Simulation summary

| Compound | Symmetry | Case | Method | Remark | Result |
|---|---|---|---|---|---|
| Cu2InGaO4 | Pmma | +3% uniaxial strain along [001] | GGA-PBE | - | total energy per atom referenced to zero strain 5.158 meV per atom; axial stress under uniaxial loading (tensile positive) 4.372 GPa |
| La2YLuO6 | Pm | -3% uniaxial strain along [100] | MACE-MPA-0 (machine-learned potential) | - | total energy per atom referenced to zero strain 4.003 meV per atom; axial stress under uniaxial loading (tensile positive) -2.823 GPa |
| TiMoN₂ | P-6m2 | +2.4% uniaxial strain parallel to [1-100] | PET-OMat-S (machine-learned potential) | - | total energy per atom referenced to zero strain 6.840 meV per atom; axial stress under uniaxial loading (tensile positive) 9.314 GPa |
| Mg₃CdZn₄O₈ | Pm | +2% strain along [001], no Poisson relaxation | SevenNet-l3i5 (machine-learned potential) | - | total energy per atom referenced to zero strain 3.204 meV per atom; axial stress under uniaxial loading (tensile positive) 3.956 GPa |
| MoSTe | - | ultrathin sheet, +2% uniaxial strain along the shortest lattice vector, other dimensions fixed | Stillinger-Weber (force field) | - | total energy per atom referenced to zero strain 3.165 meV per atom; 2D uniaxial stress σ (positive in tension) 1.517 N/m |
| hexagonal close-packed Al | - | strained +4.5% in shear between [1-100] and [11-20] | GGA-PBEsol | doubtful | total energy per atom referenced to zero strain 3.461 meV per atom |
| alpha-cristobalite SiO₂ | - | +2.4% strain along [100], no Poisson relaxation | non-SCC DFTB (tight binding) | - | total energy per atom referenced to zero strain 1.761 meV per atom; axial stress under uniaxial loading (tensile positive) 1.753 GPa |
| Ag₃Cu₂Cl₅ | C2/m | biaxial ε_∥ = -2%, (010) plane | SevenNet-l3i5 (machine-learned potential) | - | total energy per atom referenced to zero strain 1.546 meV per atom; direction-averaged in-plane stress σ_ip (positive for tension) -0.534 GPa |
| Si₂CN₄ | Aea2 | biaxial ε_∥ = +2%, (001) plane | PET-OMAD-S (machine-learned potential) | - | total energy per atom referenced to zero strain 13.07 meV per atom; direction-averaged in-plane stress σ_ip (positive for tension) 7.739 GPa |
| α-LiH₂N | - | biaxial ε_∥ = -1.5%, (110) plane | GGA-PBEsol | - | total energy per atom referenced to zero strain 0.689 meV per atom; direction-averaged in-plane stress σ_ip (positive for tension) -0.956 GPa |
| PtNi₃Si₄ | Pmc2₁ | biaxial ε_∥ = +3%, (001) plane | GGA-PBE | doubtful | total energy per atom referenced to zero strain 13.85 meV per atom |
| Li₂TaNbO₆ | R3 | -3% uniaxial strain parallel to [0001] | GGA-PBEsol | - | total energy per atom referenced to zero strain 6.525 meV per atom; axial stress under uniaxial loading (tensile positive) -6.361 GPa |